Calculated properties

TaAu$_6$Sb in P4/mmm, tetragonal
functional: HSE12s
calculated E$_{gap}$: 0.00 eV